compound, case, theory, remark, result
a-InGaZnO (In:Ga:Zn = 3:1:1), "In atom (bonded to 6 O; 3.79 Å from the defect) at an O vacancy with one H 2.9 Å away (charge -1; as H on metal; the missing O was bonded to 2 In, 1 Ga and 1 Zn; the metals nearest to the vacant site are In at 1.4 Å, Ga at 1.7 Å, In at 2.5 Å, Zn at 2.5 Å and In at 3.6 Å)", r2SCAN meta-GGA, "such values missed their lab check, which had only other elements; a learned potential made the glass; metals trap two of the electrons, and in HSE06 such forms are almost never as stable as charge +1; the sign means little, as η is near 1", ¹¹⁵In nuclear quadrupole coupling constant (C_Q) -99 MHz; asymmetry parameter η of the electric field gradient tensor 0.91
amorphous oxide of In and Zn in the atomic ratio 1:2, "In atom (bonded to 6 O at 2.09 to 2.41 Å), no defects, quench #4", r2SCAN with semicore states, "such values missed their lab check, which had only other elements; a learned potential made the glass", ¹¹⁵In nuclear quadrupole coupling constant (C_Q) 352 MHz
a-InGaZnO (In:Ga:Zn = 3:2:1), "In atom (bonded to 5 O and 1 H; to 6 O without the defect; 2.30 Å from the defect) at an O vacancy holding one H (charge +1; as H on metal; the missing O was bonded to 2 In and 1 Ga; nearest metals Ga at 1.8 Å, In at 2.2 Å, In at 2.3 Å, In at 3.6 Å and Ga at 3.7 Å)", LAK on r2SCAN geometries, "such values missed their lab check, which had only other elements; a learned potential made the glass", ¹¹⁵In nuclear quadrupole coupling constant (C_Q) 203 MHz
amorphous In-Ga-Zn oxide (In:Ga:Zn = 4:2:3), "In atom (with a share of the trapped electrons; neighbours O at 2.11, 2.12, 2.17 and 2.20 Å; nearest metal Zn at 2.60 Å; 2.17 Å from the defect) at an O vacancy with one H 3.7 Å away (charge -1; as H on metal; the missing O was bonded to 1 In, 1 Ga and 2 Zn; the metals nearest to the vacant site are Zn at 1.6 Å, In at 2.0 Å, In at 2.2 Å, Zn at 2.3 Å and Ga at 3.0 Å)", HSE06 on r2SCAN geometries, "such values missed their lab check, which had only other elements; a learned potential made the glass; it may ionize in a larger cell; metals trap two of the electrons, and in HSE06 such forms are almost never as stable as charge +1", ¹¹⁵In nuclear quadrupole coupling constant (C_Q) -195 MHz; asymmetry parameter η of the electric field gradient tensor 0.27
amorphous oxide of In and Zn in the atomic ratio 1:1, "In atom (bonded to 5 O; 2.83 Å from the defect) at interstitial H (charge +1; as a hydroxyl; nearest metals Zn at 2.5 Å, Zn at 2.6 Å, Zn at 2.6 Å, In at 2.6 Å and In at 2.8 Å)", r2SCAN meta-GGA, "such values missed their lab check, which had only other elements; a learned potential made the glass; the sign means little, as η is near 1", ¹¹⁵In nuclear quadrupole coupling constant (C_Q) -252 MHz; asymmetry parameter η of the electric field gradient tensor 0.98
amorphous oxide of In and Ga in the atomic ratio 1:1, "In atom (bonded to 6 O; 3.06 Å from the defect) at interstitial H (charge -1; as H on metal; nearest metals In at 1.8 Å, In at 2.1 Å, In at 3.1 Å, Ga at 3.3 Å and Ga at 3.3 Å)", r2SCAN meta-GGA, "such values missed their lab check, which had only other elements; a learned potential made the glass; usually not the lowest form at this charge; includes a lasting rearrangement of the glass", ¹¹⁵In nuclear quadrupole coupling constant (C_Q) -198 MHz; asymmetry parameter η of the electric field gradient tensor 0.50
a-InGaZnO (In:Ga:Zn = 2:1:1), "In atom (bonded to 6 O; 3.67 Å from the defect) at an O vacancy (charge 0; the missing O was bonded to 1 In and 2 Ga; nearest metals In at 1.6 Å, Ga at 1.7 Å, Ga at 2.2 Å, Zn at 3.4 Å and Zn at 3.5 Å)", HSE06 on r2SCAN geometries, "such values missed their lab check, which had only other elements; a learned potential made the glass", ¹¹⁵In nuclear quadrupole coupling constant (C_Q) 121 MHz
amorphous oxide of In and Ga in the atomic ratio 3:1, "In atom (bonded to 4 O and 1 H; to 5 O without the defect; 1.89 Å from the defect) at an O vacancy holding one H (charge -1; as H on metal; the missing O was bonded to 3 In and 1 Ga; nearest metals In at 1.9 Å, In at 2.0 Å, Ga at 2.1 Å, In at 2.7 Å and Ga at 3.7 Å)", r2SCAN meta-GGA, "such values missed their lab check, which had only other elements; a learned potential made the glass; it may ionize in a larger cell; metals trap two of the electrons, and in HSE06 such forms are almost never as stable as charge +1", ¹¹⁵In nuclear quadrupole coupling constant (C_Q) 231 MHz; asymmetry parameter η of the electric field gradient tensor 0.33
amorphous oxide of In and Zn in the atomic ratio 2:1, "In atom (bonded to 5 O; to 6 O without the defect; 2.62 Å from the defect) at an O vacancy holding two H (charge +2; as one H on metal and a hydroxyl; the missing O was bonded to 4 In; nearest metals In at 1.9 Å, In at 2.0 Å, In at 2.4 Å, In at 2.6 Å and In at 3.3 Å)", r2SCAN meta-GGA, "such values missed their lab check, which had only other elements; a learned potential made the glass; includes a lasting rearrangement of the glass; the sign means little, as η is near 1", ¹¹⁵In nuclear quadrupole coupling constant (C_Q) 178 MHz; asymmetry parameter η of the electric field gradient tensor 0.98
InGaZnO4 (amorphous), "In atom (bonded to 4 O; to 5 O without the defect; 2.41 Å from the defect) at an O vacancy (charge +2; the missing O was bonded to 3 In; nearest metals In at 2.1 Å, In at 2.2 Å, In at 2.4 Å, Ga at 3.2 Å and In at 3.3 Å)", LAK on r2SCAN geometries, "such values missed their lab check, which had only other elements; a learned potential made the glass", ¹¹⁵In nuclear quadrupole coupling constant (C_Q) 93 MHz
a-InGaZnO (In:Ga:Zn = 5:1:6), "In atom (bonded to 6 O; 3.90 Å from the defect) at an O vacancy (charge +2; the missing O was bonded to 1 In and 2 Zn; nearest metals In at 2.2 Å, Zn at 2.7 Å, Zn at 2.8 Å, Zn at 2.8 Å and Zn at 3.0 Å)", LAK on r2SCAN geometries, "such values missed their lab check, which had only other elements; a learned potential made the glass; includes a lasting rearrangement of the glass", ¹¹⁵In nuclear quadrupole coupling constant (C_Q) 84 MHz
amorphous In-Zn oxide (In:Zn = 5:1), "In atom (bonded to 5 O; 3.66 Å from the defect) at an O vacancy (charge +2; the missing O was bonded to 3 In; nearest metals In at 2.3 Å, In at 2.5 Å, In at 2.8 Å, In at 3.2 Å and In at 3.2 Å)", LAK on r2SCAN geometries, "such values missed their lab check, which had only other elements; a learned potential made the glass", ¹¹⁵In nuclear quadrupole coupling constant (C_Q) 212 MHz